crystal; space group; case; functional; remark; result
tetragonal Pt₅ZnSi; P4/mmm; -; SG4; without LO-TO splitting; top zone-centre optical mode 391 1/cm
tetragonal Co₅AlCu; I4mm; -; EAM (force field); doubtful: it relaxed to a cell whose proportions differ from the given one's by over 8%; K0 122 GPa
monoclinic Ba₅SnS₆; C2/m; -3% biaxial strain parallel to (100); PBEsol; -; computed lowest direct band-gap energy E_dir 1.785 eV
monoclinic Al₃GaO₄; C2; -; HSE06; -; mean atomic volume 12.8 Å^3/atom